DFT results

low-density amorphous InGaZnO<sub>4</sub> (5.24 g/cm³), Zn atom (neighbours O at 1.88, 1.88 and 2.07 Å; H at 1.64 Å; nearest metal Zn at 2.78 Å; 1.64 Å from the defect) at an O vacancy holding two H (charge +1; as two H on metals; the missing O was bonded to 2 Ga and 2 Zn; nearest metals Ga at 1.8 Å, Zn at 2.1 Å, Ga at 2.7 Å, Zn at 3.0 Å and Zn at 3.6 Å) by r²SCAN (remark: a learned potential made the glass; the structure isn't a minimum in HSE06; this form is never the stable one in HSE06) => s contribution to the local spin moment in the PAW sphere -0.010 electrons, p-orbital spin population in the atom's PAW sphere 0.030 electrons, d spin density integrated over the atom's PAW sphere 0.096 electrons